We ran DFT-PBE on ordered MoAs0.5P0.5 (space group No. 26) and found that its lattice constant a is 3.315 Å, its lattice constant b is 6.385 Å, its lattice constant c is 5.878 Å, its density is 7.949 g/cm³, its mean distance to the nearest neighbour is 2.493 Å and its shortest distance between two atoms is 2.467 Å.